First-principles data

AM05 predicts that Fe5Pt3 in Im-3m has a magnetization M of 2.0 μB/atom.
DFT (r2SCAN) predicts that Fe3CoPtNi in P3m1 (-2.25% biaxial strain in the (0001) plane, other dimensions held) has a magnetization M of 1.8 μB/atom.
DFT (LDA) predicts that bcc Fe in Im3̄m has a magnetization M of 1.9 μB/atom. In the lab, it shows a saturation moment per atom of 2.2 μB (bcc, 0 K).
DFT (r2SCAN) gives tetragonal Mn₂AgAl in P4/mmm (ferromagnetic (100) sheets with alternating magnetization) a magnetization M of 0.0 μB/atom.